F1 S3 Sb1 Se2 [P1, no. 1], in the AsSe2S3F lattice by HSE06+D3(BJ) (remark: doubtful: it relaxed to a cell whose proportions differ from the given one's by over 8%) -> calculated bandgap energy 1.07 eV
Co3 Ga1 In2 Sc6 [Cmmm, no. 65] by DFT (PBEsol) -> calculated bandgap energy 0.00 eV
Pb3 Se1 Sn2 Te4 [I4mm, no. 107], under an applied pressure of 1.5 GPa by TASK -> calculated bandgap energy 0.67 eV
Cs1 H2 K1 Pd1 [R3m, no. 160], in the CsRbPdH2 lattice by HSEsol -> calculated bandgap energy 2.53 eV
Ge8 S3 Se1 Te4 [R-3m, no. 166] by r2SCAN+rVV10 -> calculated bandgap energy 0.23 eV
In3Al3P5N [P3m1] by r2SCAN+rVV10 (remark: doubtful: the gap is so narrow that the bands may be crossed or inverted) -> calculated bandgap energy 0.04 eV
Cd1 Ir1 Rh1 Ti1 [I-4m2, no. 119], in the TiIrRhIn lattice by HSE06 hybrid DFT -> calculated bandgap energy 0.00 eV
wolframite indium tantalate, +1% biaxial (001) strain at constant perpendicular cell length by HSE12s -> calculated bandgap energy 5.61 eV
As2 O2 Se2 Sr2 Te1 [C2/m, no. 12] by r2SCAN+D3(BJ) -> calculated bandgap energy 0.92 eV
C5 Ge3 Ti2 [R3m, no. 160], in the Ti2Si3C5 lattice by r2SCAN meta-GGA -> calculated bandgap energy 0.93 eV
Co2MnAl [P4/mmm] by PBEsol+SOC -> calculated bandgap energy 0.00 eV
Ir1 Rh2 V1 [P4/mmm, no. 123] by HSEsol -> calculated bandgap energy 0.00 eV